Q: What does DFT-PBE give for a sheet of ScNbSe6?
A: The density of states N(E) averaged over approximately EF ± 0.4 eV is 0.309 states/eV per atom.